4H-SiC in P6_3mc, #186, nearest-neighbor N_C–V_Si pair, on a hexagonal C lattice site and a quasi-cubic Si lattice site, total spin moment 1 μB in the 0 charge state and 2 μB in the -1 charge state
functional: HISS
remark: may be a broken-symmetry spin state; such values missed their lab check
emission width at 0 K (electron capture at charge 0): 0.33 eV
emission width at 0 K (hole capture at charge -1): 0.42 eV

otherwise H-covered Ge(001)-2×1, reaction Si2H5* + H* → SiH2* + SiH4(g) (elimination from an adsorbed fragment; the group's SiH3 leaves with the other site's H, and its Si atom bonds to that site) at neighbouring atoms of two dimers in one row (Ge-Si2H5 and Ge-H), 2.56 nm² cell
functional: RPBE//r2SCAN+rVV10
remark: not checked against measurements
reaction energy (to the separated products): 0.69 eV
reaction energy (to the adsorbed products, before desorption): 0.85 eV
desorption energy of the gaseous product: -0.16 eV

α-cristobalite SiO2(101) with 4.9 single silanols per nm², band of the bend of OH bonded to Al and Si (one mode per cell) at the reacting site after the step O-SiMe3* + Al2Me6 → O-Al2Me5* + SiMe4 (earlier: SiMe3(NMe2) binds at O-H and loses NMe2 as HNMe2), 1.6 nm² cell
functional: rev-vdW-DF2
remark: not checked against measurements; the product may have lower forms
infrared intensity (per cell, field normal to the surface): 14 km/mol

a free-standing (110) film of 6 cation layers cut from rutile (P42/mnm) TiO2, 2×1 cell, bare, doped with 2 Dy for Ti and 1 O vacancy per 38 Å² cell, dopants in the second cation layer
functional: r2SCAN+rVV10
remark: this method missed its lab check
segregation energy from the film's middle (negative if favorable): -0.233 eV per Dy